Ta(CH3)3Cl2 + Si2H6 → TaH(CH3)2Cl2 + CH3SiH2SiH3 (gas-phase ligand exchange) / PBE0-D3(BJ)//ωB97X-D3(BJ) (remark: not checked against measurements) / enthalpy of reaction at 298 K -3.6 kJ mol⁻¹
Σ65 (810)[001] symmetric tilt grain boundary in diamond-cubic Si / r2SCAN meta-GGA (remark: not checked against measurements) / work of separation W_sep to relaxed, clean crystal surfaces 2.61 J m-2 / bulk W_sep on the GB planes 3.34 J m-2